{"compound": "porous low-k organosilicate glass (SiCOH) with two methyl groups per three Si atoms (simulated as Si27C18O45H54)", "system": "one CO2 molecule, TS geometry at one supercell's bottleneck, centred 2.5 Å from the nearest atom of the empty host, with a closest O–H contact of 2.64 Å", "method": "r2SCAN+rVV10", "remark": "the glass is a bond-switching model; one of the path's saddles is unconfirmed, so the barrier may be too low", "maximum guest harmonic frequency in the frozen-host approximation [cm-1]": 2410, "harmonic vibrational frequency of the guest's 2nd highest mode with the glass atoms frozen [cm-1]": 1350, "3rd highest harmonic vibrational wavenumber of the guest in the rigid glass [cm-1]": 640, "harmonic wavenumber ν̃ of the 4th highest guest mode in a rigid glass matrix [cm-1]": 640, "harmonic wavenumber ν̃ of the 5th highest guest mode in a rigid glass matrix [cm-1]": 90, "harmonic wavenumber ν̃ of the 6th highest guest mode in a rigid glass matrix [cm-1]": 80}
{"compound": "glassy phosphosilicate network of composition Si32P4O74 with 0.125 P atoms per Si", "system": "one CH4 molecule, TS geometry at one supercell's bottleneck, centred 2.82 Å from the nearest atom of the empty host, with a closest H–O contact of 2.44 Å", "method": "r2SCAN+rVV10", "remark": "the glass is a bond-switching model; bonds of the glass change; the gas only turns or shifts at the saddle; counted from a lower form of the glass; one of the path's saddles is unconfirmed, so the barrier may be too low", "harmonic wavenumber ν̃ of the 13th highest guest mode in a rigid glass matrix [cm-1]": 250, "harmonic wavenumber ν̃ of the 14th highest guest mode in a rigid glass matrix [cm-1]": 200}
{"compound": "densified amorphous SiO2", "system": "one H2O molecule, at one cell's bottleneck, in a ring of 7 Si and 7 O atoms, centred 2.16 Å from the nearest atom of the undisturbed glass, closest contact H to O 1.87 Å, at the transition state", "method": "r2SCAN+rVV10", "remark": "the glass is a bond-switching model; a lower path may be missing", "harmonic wavenumber ν̃ of the 7th highest guest mode in a rigid glass matrix [cm-1]": 290, "harmonic wavenumber ν̃ of the 8th highest guest mode in a rigid glass matrix [cm-1]": 240}
{"compound": "hydrogenated amorphous silicon nitride (a-SiN:H, 20 at.% H, Si44N62H26 supercell)", "system": "one Xe atom, at rest in the deepest energy well of a single cell, centered 3.12 Å from the closest atom of the undisturbed matrix, with a closest contact of 3.12 Å between Xe and H", "method": "r2SCAN+rVV10", "remark": "the glass is a bond-switching model", "maximum guest harmonic frequency in the frozen-host approximation [cm-1]": 50, "harmonic vibrational frequency of the guest's 2nd highest mode with the glass atoms frozen [cm-1]": 30, "3rd highest harmonic vibrational wavenumber of the guest in the rigid glass [cm-1]": 20}